Simulation summary

According to DFT (r2SCAN), vacancy-ordered double perovskite SnRb2Cl6 (+3% [110] uniaxial strain) (remark: doubtful) has a directionally averaged hole effective mass (harmonic mean) of 1.589 mₑ.
According to DFT (PBE), GeHf5N8 in Pm (remark: doubtful) has a directionally averaged hole effective mass (harmonic mean) of 1.999 mₑ.
At the SevenNet-l3i5 (machine-learned potential) level, WGeSi in I4mm (+0.75% (001) biaxial strain) (remark: without LO-TO splitting) shows a highest Γ-point phonon frequency of 405 cm-1.
At the RPBE level, Ni4PdCo2Fe in P-4m2 shows a ΔEf of -0.01 eV atom⁻¹.